| compound | symmetry | functional | total magnetic moment per atom [μB/atom] |
|---|---|---|---|
| Ba2Cu3O4Cl2 | I4/mmm | AM05 | 0.04 |